- regular Ge-Ge bond with added NH near the interface of nitrided GeO2 on Ge(001), 1.1 Å into the Ge from interface 2: DFT-r2SCAN (remark: one site in one model; a lower structure may be missing; the defect moves or rebonds away from this site; not checked against measurements) ΔE of passivation with N2 and H2 molecular references at E_F = E_midgap(Ge), negative = exothermic -0.13 eV, passivation reaction energy (negative if exothermic) from NH3, releasing H2, Fermi level at mid-gap of Ge 0.86 eV
- gaseous Hf(MeCp)(NMe2)3, name: tris(dimethylamido)(methylcyclopentadienyl)hafnium: binary-encounter-Bethe (BEB) theory on G0W0 levels//ωB97X-D3(BJ) (remark: not checked against measurements) total ionization cross section at an incident electron energy of 8 eV 0.159 Å², total ionization cross section at an incident electron energy of 10 eV 1.83 Å², total ionization cross section at an incident electron energy of 12 eV 4.03 Å², total ionization cross section at an incident electron energy of 15 eV 8.84 Å², total ionization cross section at an incident electron energy of 20 eV 19.2 Å², total ionization cross section at an incident electron energy of 30 eV 33.8 Å²